DFT results

When SrPd2ZnAl [I-4m2] is calculated with hybrid DFT (HSE06), the density of states N(E) averaged over approximately EF ± 0.2 eV is 0.352 states/eV per atom.

We ran r2SCAN+SOC on a neutral Zr vacancy (14-fold site) in Zr5AgSn3 [P63/mcm] (36-atom cell) and found that its density of states N(E) averaged over approximately EF ± 0.4 eV is 0.712 states/eV per atom.

When a calcium dopant on an indium site (CaIn) in rhombohedral indium(III) oxide (1 out of 16) is calculated with hybrid DFT (HSE06) (remark: doubtful: it includes the strain energy of another functional's geometry), the substitution energy is 0.02 eV.

When a neutral silicon-site vacancy (VSi) in Ca₃Fe₃O₁₄SbSi₂ [No. 150] (46 atoms per supercell) is calculated with PBE0-1/3 (remark: not the ground state; doubtful), the calculated maximum gap around the Fermi energy is 3.109 eV, the calculated highest occupied to lowest unoccupied eigenvalue gap is 3.109 eV, the net spin magnetisation per cell is 26 μB and the maximum local spin moment is 4.107 μB.